Computed values

HSE06 on r2SCAN geometries predicts that an In atom (bonded to 5 O at 2.05 to 2.28 Å) in a-InGaZnO (In:Ga:Zn = 2:3:1) (undefected host, quenched structure no. 2) (remark: such values missed their lab check, which had only other elements; a learned potential made the glass) has a ¹¹⁵In nuclear quadrupole coupling constant (C_Q) of -217 MHz.
r²SCAN gives an In atom (with a share of the trapped electrons; neighbours O at 2.19, 2.29, 2.36 and 2.45 Å; nearest metal Zn at 2.55 Å; 2.69 Å from the defect) at interstitial H (charge -1; as a hydroxyl; nearest metals Zn at 2.5 Å, In at 2.7 Å, Ga at 2.7 Å, Ga at 2.9 Å and Ga at 3.0 Å) in a-InGaZnO (In:Ga:Zn = 2:1:2) (remark: such values missed their lab check, which had only other elements; a learned potential made the glass; it may ionize in a larger cell; metals trap two of the electrons, and in HSE06 such forms are almost never as stable as charge +1; includes a lasting rearrangement of the glass) a ¹¹⁵In nuclear quadrupole coupling constant (C_Q) of -287 MHz and an electric-field-gradient (EFG) asymmetry η of 0.37.